DFT results

| formula | symmetry | system | measured | functional | unit cell dimension a [Å] | c [Å] | ρ_calc [g/cm^3] | mean nearest-neighbour distance [Å] | shortest S nearest-neighbour distance [Å] | first-shell S bond distance (max.) [Å] |
|---|---|---|---|---|---|---|---|---|---|---|
| hexagonal niobium disulfide | P6_3/mmc, #194 | -3% uniaxial strain along [11-20] | unstrained NbS2 (rhombohedral, R3m): density 4.4 g/cm³ (298 K) | r2SCAN+D3(BJ) | 3.349 | 23.67 | 4.630 | 2.458 | 2.457 | 2.481 |